First-principles data

formula	space group	case	theory	remark	result	expt.
cesium titanium selenide Cs2TiSe3	Cmcm	-1% (010) biaxial strain	DFT (PBEsol)	-	theoretical minimum direct energy gap 0.664 eV	-
TiNbMoPt intermetallic	F-43m	-	hybrid DFT (HSE06)	-	cell volume per atom 15.9 A^3/atom	-
potassium rubidium beryllium phosphide KRb3BeP2	R3m	-	DFT (r2SCAN)	-	average electron effective mass 0.33 m_0	-
dibismuth tritelluride (Bi2Te3)	R-3c	-	PBEsol+D3(BJ)	-	theoretical minimum direct energy gap 0.603 eV	Bi2Te3 (R-3m): smallest direct gap = 0.18 eV
K4OBrI	I4mm	-	hybrid DFT (HSE06)	-	theoretical density 2.656 g/cc; average distance from each atom to its closest neighbor 2.856 angstrom; unit cell dimension a 5.253 angstrom; cell parameter along the c axis 17.19 angstrom; average first-shell bond length around the K site 2.608 angstrom	-
dinickel germanide (Ni2Ge)	P6_3/mmc	-2% (0001) biaxial strain	hybrid DFT (HSE06)	-	electronic density of states near the Fermi level (within about 0.2 eV) 0.385 states/eV per atom; energy relative to the unstrained structure 12.74 meV atom⁻¹; average in-plane stress (tensile positive) -8.869 GPa	-
Cd3MgS2Te2	R3m	-	PET-OMAD-S (machine-learned potential)	without LO-TO splitting	maximum zone-center phonon frequency (no LO-TO splitting) 355 cm-1	-
Zr2PtAl3 intermetallic	P3m1	-	r2SCAN+SOC	-	ΔE_f -0.28 eV/atom	-